crystal	space group	case	experiment	functional	computed band gap [eV]
wurtzite AlSb	P63mc	+1% biaxial strain in the (10-10) plane	unstrained AlSb (F-43m): band gap 1.63 eV (300 K)	HSE06@PBE	1.47